Calculations on AgO7S2Ta (space group Cmcm) ((100) biaxial strain, ε = +0.8%) with r2SCAN+D3(BJ) yield a directionally averaged hole effective mass (harmonic mean) of 4.042 m_e.

Calculations on an ultrathin sheet of BiGeScTe4 with vdW-DF2 yield a directionally averaged hole effective mass (harmonic mean) of 0.636 m_e.

Calculations on wurtzite cadmium(II) sulfide (space group P6_3mc) ((10-10) biaxial strain, ε = -2%) with rSCAN yield a directionally averaged hole effective mass (harmonic mean) of 0.395 m_e. Experimentally, unstrained CdS (P63mc) has a hole mass of 0.8 m_e (300 K).

Calculations on HgMgS3Zn (space group P3m1) with DFT (PBEsol) yield a directionally averaged hole effective mass (harmonic mean) of 0.346 m_e, a G_VRH of 20.04 GPa, an aggregate Young's modulus Y (VRH) of 54.42 GPa, an elastic stiffness coefficient c11 of 95.36 GPa and an elastic stiffness coefficient c12 of 50.18 GPa.

With MS1, we obtain for AlAu2Ti2Tl (space group P-4m2) a directionally averaged hole effective mass (harmonic mean) of 0.967 m_e.

With r2SCAN+rVV10, we obtain for O3PtSr (space group P6_3/mmc) a directionally averaged hole effective mass (harmonic mean) of 1.742 m_e.

Calculations on monoclinic Cu2S3Si (space group Cc) with r2SCAN+D3(BJ)-ATM yield a directionally averaged hole effective mass (harmonic mean) of 0.711 m_e.

With rVV10, we obtain for C10H14O4Pt (space group P-1) (at 4 gigapascals) (remark: doubtful: the cell isn't fully relaxed) a directionally averaged hole effective mass (harmonic mean) of 1.481 m_e.

Calculations on In2LaO6Y (space group P4/mmm) with DFT (PBEsol) (remark: doubtful) yield a directionally averaged hole effective mass (harmonic mean) of 0.623 m_e.

Calculations on Cs3KO6Rb2 (space group Imm2) with N12 yield a directionally averaged hole effective mass (harmonic mean) of 2.432 m_e.

With GLLB-SC, we obtain for AlO3Si (space group P-31m) ((0001) biaxial strain, ε = +1.5%) a directionally averaged hole effective mass (harmonic mean) of 0.973 m_e.

Calculations on BeHgS2 (space group R3m) with DFT (PBEsol) yield a directionally averaged hole effective mass (harmonic mean) of 0.332 m_e, a G_VRH of 28.71 GPa, an aggregate Young's modulus Y (VRH) of 75.80 GPa, an elastic stiffness coefficient c11 of 94.96 GPa and an elastic stiffness coefficient c12 of 43.35 GPa.